the reaction Ru(C2H5)Cp(CO)2* → Ru(CH3CH)Cp(CO)2* + H* on Ru(10-15) precovered with 8.9 CO per nm², 1.69 nm² cell by harmonic transition-state theory on RPBE//rev-vdW-DF2 (remark: may be too fast, as any rise to the separated fragments isn't counted; the reactant is unbound in this method, so this means little) -> decadic logarithm of the forward rate coefficient in s⁻¹ at 200 °C 13.0, decadic logarithm of the forward rate coefficient in s⁻¹ at 300 °C 13.1, decadic logarithm of the forward rate coefficient in s⁻¹ at 400 °C 13.1
step c-[CH2CH2CHCHCH](ad) → CpH(ad) + H(ad) on the (100) facet of Rh by harmonic transition-state theory on optB88-vdW//rev-vdW-DF2 (remark: the same calculation in rev-vdW-DF2 missed its lab check on barriers) -> decadic logarithm of the forward rate coefficient in s⁻¹ at 200 °C 10.2, decadic logarithm of the forward rate coefficient in s⁻¹ at 300 °C 10.6, decadic logarithm of the forward rate coefficient in s⁻¹ at 400 °C 10.9, base-10 logarithm of the per-site reverse rate constant in s⁻¹ at 300 °C and unit coverages 5.8
reaction MoO2(acac)2* → MoO2(CH3C(O)CC(CH3)O)(acac)* + H* on Mo(110) precovered with 9.1 CO per nm², 1.75 nm² cell, acac: acetylacetonate by harmonic transition-state theory on optB88-vdW//rev-vdW-DF2 (remark: the same calculation in rev-vdW-DF2 missed its lab check on clean surfaces' barriers; may be too fast, as any rise to the separated fragments isn't counted) -> decadic logarithm of the forward rate coefficient in s⁻¹ at 200 °C 3.6, decadic logarithm of the forward rate coefficient in s⁻¹ at 300 °C 5.2, decadic logarithm of the forward rate coefficient in s⁻¹ at 400 °C 6.3, log₁₀ of the reaction probability per gas-surface collision at 300 °C, without blocking by the layer 0.0
the reaction Ta(CH3O)5(NH3)* → Ta(CH3O)4(NH3)* + CH3O* on N-terminated ε-TaN(10-11) by harmonic transition-state theory on RPBE//rev-vdW-DF2 (remark: the barrier may be too low, as DFT didn't follow the whole path) -> decadic logarithm of the forward rate coefficient in s⁻¹ at 200 °C 13.0, decadic logarithm of the forward rate coefficient in s⁻¹ at 300 °C 13.1, decadic logarithm of the forward rate coefficient in s⁻¹ at 400 °C 13.1, base-10 logarithm of the per-site reverse rate constant in s⁻¹ at 300 °C and unit coverages -0.2
cleavage of iodine from surface-bound CH3I, with CH3 and I both staying adsorbed, on Ni2Al3(10-11) terminated by aluminum by harmonic transition-state theory on RPBE//rev-vdW-DF2 -> decadic logarithm of the forward rate coefficient in s⁻¹ at 200 °C 8.6, decadic logarithm of the forward rate coefficient in s⁻¹ at 300 °C 9.3, decadic logarithm of the forward rate coefficient in s⁻¹ at 400 °C 9.8, base-10 logarithm of the per-site reverse rate constant in s⁻¹ at 300 °C and unit coverages -10.9, log10 of the reaction probability per gas-surface collision at 300 °C -3.8
surface reaction CH3N(CH3)CH2CHN(CH3)CH3(a) → CH3N(CH3)CH2CH(a) + N(CH3)2(a) on NiSi(010) terminated by both Ni and Si atoms (cell with b < a < c) by harmonic transition-state theory on r²SCAN+rVV10//rev-vdW-DF2 (remark: the same calculation in rev-vdW-DF2 missed its lab check on barriers) -> decadic logarithm of the forward rate coefficient in s⁻¹ at 200 °C 5.9, decadic logarithm of the forward rate coefficient in s⁻¹ at 300 °C 7.3, decadic logarithm of the forward rate coefficient in s⁻¹ at 400 °C 8.3, base-10 logarithm of the per-site reverse rate constant in s⁻¹ at 300 °C and unit coverages -1.4
*N2H4 → *NH2NH + *H over Ir(100) by harmonic transition-state theory on RPBE//rev-vdW-DF2 -> decadic logarithm of the forward rate coefficient in s⁻¹ at 200 °C 7.6, decadic logarithm of the forward rate coefficient in s⁻¹ at 300 °C 8.6, decadic logarithm of the forward rate coefficient in s⁻¹ at 400 °C 9.3, base-10 logarithm of the per-site reverse rate constant in s⁻¹ at 300 °C and unit coverages 5.4, log10 of the reaction probability per gas-surface collision at 300 °C -0.6
breakdown of CH2CCHC(CH)O already adsorbed on Al/Ru-terminated RuAl(110) into CH2CCHCO* and CH* by harmonic transition-state theory on r²SCAN+rVV10//rev-vdW-DF2 (remark: the same calculation in rev-vdW-DF2 missed its lab check on barriers; the slab's lower magnetic state isn't used) -> decadic logarithm of the forward rate coefficient in s⁻¹ at 200 °C 9.3, decadic logarithm of the forward rate coefficient in s⁻¹ at 300 °C 10.0, decadic logarithm of the forward rate coefficient in s⁻¹ at 400 °C 10.5, base-10 logarithm of the per-site reverse rate constant in s⁻¹ at 300 °C and unit coverages 3.7
reaction Al(CH3)2(Cp)* → Al(CH3)2* + (Cp)* on Al/Cu-terminated η2-CuAl(001) (axes b < c < a) by harmonic transition-state theory on RPBE//rev-vdW-DF2 -> decadic logarithm of the forward rate coefficient in s⁻¹ at 200 °C 9.2, decadic logarithm of the forward rate coefficient in s⁻¹ at 300 °C 9.6, decadic logarithm of the forward rate coefficient in s⁻¹ at 400 °C 9.9, base-10 logarithm of the per-site reverse rate constant in s⁻¹ at 300 °C and unit coverages 7.2, log10 of the reaction probability per gas-surface collision at 300 °C -7.2
reaction HfH(NH2)CpCl2* → Hf(NH2)CpCl2* + H* on Hf/N-terminated HfN(100) by harmonic transition-state theory on RPBE//rev-vdW-DF2 -> decadic logarithm of the forward rate coefficient in s⁻¹ at 200 °C 2.9, decadic logarithm of the forward rate coefficient in s⁻¹ at 300 °C 4.6, decadic logarithm of the forward rate coefficient in s⁻¹ at 400 °C 5.9, base-10 logarithm of the per-site reverse rate constant in s⁻¹ at 300 °C and unit coverages 8.7
decomposition of CH2CHCCH* into CH2CHCC* and H* over Si/Ti-terminated TiSi2(131) in the C54 phase (lattice constants ordered a < b < c) by harmonic transition-state theory on RPBE//rev-vdW-DF2 -> decadic logarithm of the forward rate coefficient in s⁻¹ at 200 °C 2.7, decadic logarithm of the forward rate coefficient in s⁻¹ at 300 °C 4.6, decadic logarithm of the forward rate coefficient in s⁻¹ at 400 °C 6.0, base-10 logarithm of the per-site reverse rate constant in s⁻¹ at 300 °C and unit coverages 6.5, log10 of the reaction probability per gas-surface collision at 300 °C 0.0
the reaction Zr(N(CH3)2)3(Cp)* + H* → Zr(N(CH3)2)3* + CpH* on Al-terminated D023-ZrAl3(110) by harmonic transition-state theory on RPBE//rev-vdW-DF2 (remark: a lower path, on which other bonds change too, may exist; a lower minimum lies just before the saddle) -> log10 of the forward rate constant in s⁻¹ at 200 °C, per site at unit coverages -5.2, log10 of the forward rate constant in s⁻¹ at 300 °C, per site at unit coverages -2.2, log10 of the forward rate constant in s⁻¹ at 400 °C, per site at unit coverages -0.1
reaction Ni(CH2CHCH2)2* → Ni(CH2CHCH2)* + CH2CHCH2* on Ni-terminated δ-Ni2Si(100) (axes b < a < c) precovered with 22.9 Ni per nm², 1.05 nm² cell by harmonic transition-state theory on RPBE//rev-vdW-DF2 (remark: close to its periodic image, so may depend on the cell's size; an adsorbed state may be short-lived; no saddle, as the path falls straight to the products; may be too fast, as any rise to the separated fragments isn't counted) -> decadic logarithm of the forward rate coefficient in s⁻¹ at 200 °C 10.5, decadic logarithm of the forward rate coefficient in s⁻¹ at 300 °C 10.9, decadic logarithm of the forward rate coefficient in s⁻¹ at 400 °C 11.1
the reaction CF3CHCHC(CF3)O* → CF3CCHC(CF3)O* + H* on Al/Cu-terminated θ-CuAl2(101) by harmonic transition-state theory on r²SCAN+rVV10//rev-vdW-DF2 (remark: the same calculation in rev-vdW-DF2 missed its lab check on barriers; the surface itself rearranges) -> decadic logarithm of the forward rate coefficient in s⁻¹ at 200 °C -0.4, decadic logarithm of the forward rate coefficient in s⁻¹ at 300 °C 2.0, decadic logarithm of the forward rate coefficient in s⁻¹ at 400 °C 3.7
surface reaction Mo(PF3)6* → Mo(PF3)5* + PF3* over Si-terminated tetragonal MoSi2(112) pre-covered by 3.6 I atoms per square nanometre, 1.65 nm² cell by harmonic transition-state theory on RPBE//rev-vdW-DF2 (remark: the surface itself rearranges; only an estimate, as no saddle converged; may be too fast, as any rise to the separated fragments isn't counted; the reactant is unbound in this method, so this means little) -> decadic logarithm of the forward rate coefficient in s⁻¹ at 200 °C -45.5, decadic logarithm of the forward rate coefficient in s⁻¹ at 300 °C -35.8, decadic logarithm of the forward rate coefficient in s⁻¹ at 400 °C -28.9
the reaction SiCl2OC(CH3)(CHC(CH3)(O))* → SiClOC(CH3)(CHC(CH3)(O))* + Cl* on Co/Si-terminated CoSi2(110) by harmonic transition-state theory on RPBE//rev-vdW-DF2 -> decadic logarithm of the forward rate coefficient in s⁻¹ at 200 °C 9.8, decadic logarithm of the forward rate coefficient in s⁻¹ at 300 °C 10.3, decadic logarithm of the forward rate coefficient in s⁻¹ at 400 °C 10.7, base-10 logarithm of the per-site reverse rate constant in s⁻¹ at 300 °C and unit coverages 9.3